First-principles data

r²SCAN+rVV10 run on AlN(10-10) (clean surface), surface Al atom (bonded to 3 N, and to N of the adsorbate; 0.1 Å above the adsorbate-free surface's top heavy atom) beside the adsorbed product of the step SiMe3(NMe2) → SiMe3* + NMe2*, θ = 1.08 nm⁻² (remark: the product may have lower forms) finished: shortest Al–N bond length = 1.89 angstrom, maximum Al–N bond length = 1.97 angstrom, length of the Al-N bond to the adsorbed species = 1.83 angstrom